## orthorhombic Sb2PClI2 in Pmc2_1
DFT-LDA results
formation energy: -0.43 eV/atom